{"compound": "InLi₄SbO₆", "space_group": "C2", "method": "r2SCAN meta-GGA", "electrons per atom (filled shells, In 5s)": 0.6, "band centre from the valence band top (filled shells, In 5s) [eV]": -4.59, "electrons per atom (filled shells, In 5p)": 0.7, "band centre from the valence band top (filled shells, In 5p) [eV]": -2.91, "electrons per atom (filled shells, Sb 5s)": 0.7, "band centre from the valence band top (filled shells, Sb 5s) [eV]": -7.11}